With r2SCAN shifted to the HSE06 gap, we obtain for SrRuO₄ (I4₁/amd) a long-wavelength refractive index of 2.02, a clamped-ion dielectric permittivity ε(∞) of 4.08, an optical constant n at 589 nm of 2.14, an optical anisotropy Δn in the long-wavelength limit of 0.141, a Δn at 589 nm of 0.151 and a direct absorption edge (α = 1 μm⁻¹) of 2.67 eV. Calculations on Ba₃SrBi₂S (Immm) with r2SCAN shifted to the HSE06 gap + SOC yield a long-wavelength refractive index of 3.16, a clamped-ion dielectric permittivity ε(∞) of 9.98, an optical constant n at 589 nm of 3.31, an optical anisotropy Δn in the long-wavelength limit of 0.247, a Δn at 589 nm of 0.261 and a direct absorption edge (α = 1 μm⁻¹) of 0.81 eV. With r2SCAN+rVV10 shifted to the HSE06 gap, we obtain for C4H14Na2O9S4 (Pc) a long-wavelength refractive index of 1.63, a clamped-ion dielectric permittivity ε(∞) of 2.65, an optical constant n at 589 nm of 1.64, an optical anisotropy Δn in the long-wavelength limit of 0.062, a Δn at 589 nm of 0.068 and an Abbe value of 52. Calculations on TiVSe₃ (R3̄) with r2SCAN shifted to the HSE06 gap yield a long-wavelength refractive index of 4.29, a clamped-ion dielectric permittivity ε(∞) of 18.4, an optical constant n at 589 nm of 3.06, an optical anisotropy Δn in the long-wavelength limit of 0.134, a Δn at 589 nm of 0.640 and a direct absorption edge (α = 1 μm⁻¹) of 1.02 eV. Calculations on Tl3V2Cl7 (Cmmm) with r2SCAN+U+rVV10 shifted to the HSE06 gap yield a long-wavelength refractive index of 2.04, a clamped-ion dielectric permittivity ε(∞) of 4.17, an optical constant n at 589 nm of 2.11, an optical anisotropy Δn in the long-wavelength limit of 0.014, a Δn at 589 nm of 0.016 and an Abbe value of 21. With r2SCAN+rVV10 shifted to the HSE06 gap, we obtain for C₁₆H₇CuN₉ (P1̄) a long-wavelength refractive index of 1.81, a clamped-ion dielectric permittivity ε(∞) of 3.27, an optical constant n at 589 nm of 1.87, an optical anisotropy Δn in the long-wavelength limit of 0.344, a Δn at 589 nm of 0.399 and a direct absorption edge (α = 1 μm⁻¹) of 2.66 eV. With r2SCAN+rVV10 shifted to the HSE06 gap, we obtain for C₁₆H₁₂CoO₆ (P2₁/c) a long-wavelength refractive index of 1.78, a clamped-ion dielectric permittivity ε(∞) of 3.18, an optical constant n at 589 nm of 1.83, an optical anisotropy Δn in the long-wavelength limit of 0.312, a Δn at 589 nm of 0.365 and an Abbe value of 21. Calculations on Ca₆N₃HBr₂ (P3̄m1) with r2SCAN shifted to the HSE06 gap yield a long-wavelength refractive index of 2.12, a clamped-ion dielectric permittivity ε(∞) of 4.50, an optical constant n at 589 nm of 2.22, an optical anisotropy Δn in the long-wavelength limit of 0.046, a Δn at 589 nm of 0.059 and an Abbe value of 14. Calculations on NaCaP₃O₉ (P1̄) with r2SCAN shifted to the HSE06 gap yield a long-wavelength refractive index of 1.58, a clamped-ion dielectric permittivity ε(∞) of 2.50, an optical constant n at 589 nm of 1.59, an optical anisotropy Δn in the long-wavelength limit of 0.026, a Δn at 589 nm of 0.027 and an Abbe value of 82. With r2SCAN+U shifted to the HSE06 gap, we obtain for Tl₂CuMnCl₆ (I4/m) a long-wavelength refractive index of 2.23, a clamped-ion dielectric permittivity ε(∞) of 4.96, an optical constant n at 589 nm of 2.79, an optical anisotropy Δn in the long-wavelength limit of 0.312, a Δn at 589 nm of 0.784 and a direct absorption edge (α = 1 μm⁻¹) of 1.81 eV. With r2SCAN shifted to the HSE06 gap, we obtain for RbBi(SO4)2 (R-3) a long-wavelength refractive index of 1.72, a clamped-ion dielectric permittivity ε(∞) of 2.96, an optical constant n at 589 nm of 1.74, an optical anisotropy Δn in the long-wavelength limit of 0.017, a Δn at 589 nm of 0.019 and an Abbe value of 41. Experiment gives BaBr2 (Pnma) a refractive index of 1.75 (orthorhombic, at 589 nm). With r2SCAN+rVV10 shifted to the HSE06 gap, we obtain for orthorhombic barium bromide a long-wavelength refractive index of 1.88, a clamped-ion dielectric permittivity ε(∞) of 3.52, an optical constant n at 589 nm of 1.91, an optical anisotropy Δn in the long-wavelength limit of 0.013, a Δn at 589 nm of 0.014 and an Abbe value of 34.